First-principles data

compound; space group; system; method; remark; result
amorphous phase of InGaZnO4 (270 K/ps quench); -; "O atom (neighbours Ga at 1.84 Å (which has 4 O), Zn at 1.97 Å (4 O), In at 2.08 Å (3 O); 2.93 Å from the defect) at an O vacancy holding one H (charge -1; as H on metal; the missing O was bonded to 1 In and 3 Zn; nearest metals In at 1.6 Å, In at 1.8 Å, Zn at 2.0 Å, Zn at 3.6 Å and In at 3.9 Å)"; LAK ΔSCF on r²SCAN geometries; "not checked against measurements; a learned potential made the glass; metals trap two of the electrons, and in HSE06 such forms are almost never as stable as charge +1; includes a lasting rearrangement of the glass; without the cell's charged background, about 0.2 eV higher per unit of positive charge"; O 1s XPS binding energy shift vs. the mean over O atoms in the defect-free film 0.66 eV
monoclinic ZrO2; P21/c; Cl on O's site, charge 0, spin 1/2, on the O site with 3 Zr at a mean 2.09 Å, about C1 symmetry, nucleus: Zr with 7 O at 2.06 to 2.28 Å, 3.12 Å from the atom with the most spin; HSE06; not checked against measurements; "e²qQ/h (⁹¹Zr) -8.43 MHz; electric field gradient asymmetry parameter 0.63"
bare C54-TiSi2(001); -; "reaction MoCl5 → MoCl4* + Cl* at a full inhibitor layer of butanethiol (bound by BuSH → C4H9S* + H*; 5.1 per nm²), less one molecule per cell,, 1.57 nm² cell"; rev-vdW-DF2//r²SCAN+rVV10; "not checked against measurements; the slab has a lower form"; energy of the adsorbed products relative to the separated reactants -0.63 eV
polar orthorhombic ZrO2 (space group 29) with cation-site Mg at 9.38% and compensating O vacancies on 4.69% of the O sublattice; -; 0 GPa, Zr29Mg3O61 quasirandom supercell, single configuration, single domain, 1-axis on the long axis, 3-axis on the polarization vector as defined from cubic fluorite; r²SCAN+rVV10; "not checked against measurements; a more distorted form of the stress-free polar phase is lower; functionals disagree widely"; "d33 -0.6 pm/V; d33,f (clamped film, along c) -0.97 pm/V"